Calculated properties

Formula  Case  Functional  Remark  Surface stress along the cell's 7.17 Å edge (positive if tensile) [N/m]  Surface stress perpendicular to the cell's 7.17 Å edge (positive if tensile) [N/m]  Magnitude of the shear surface stress along the cell's 7.17 Å edge [N/m]
slab model of the orthorhombic Pca21 ZrO2 (111) surface (free-standing, 5 cation layers)  polarization along c, 1 F⁻ adsorbed on the positive surface and 1 O replaced by F on the negative surface per 46 Å² cell  r²SCAN+rVV10  not checked against measurements  4.32  2.98  0.17